Computed values

[r2SCAN ΔSCF] a-InGaZnO4 obtained at a quenching rate of 270 K ps⁻¹, In atom (with a share of the trapped electrons; neighbours O at 2.12, 2.17, 2.24 and 2.29 Å; nearest metal Zn at 2.60 Å; 1.85 Å from the defect) at an O vacancy (charge 0; the missing O was bonded to 2 In, 1 Ga and 1 Zn; nearest metals Zn at 1.8 Å, In at 1.9 Å, In at 2.7 Å, Ga at 3.3 Å and Ga at 3.5 Å) (remark: not checked against measurements; a learned potential made the glass; includes a lasting rearrangement of the glass): XPS chemical shift ΔEb of the In 3d level relative to its mean in the defect-free film = -0.72 eV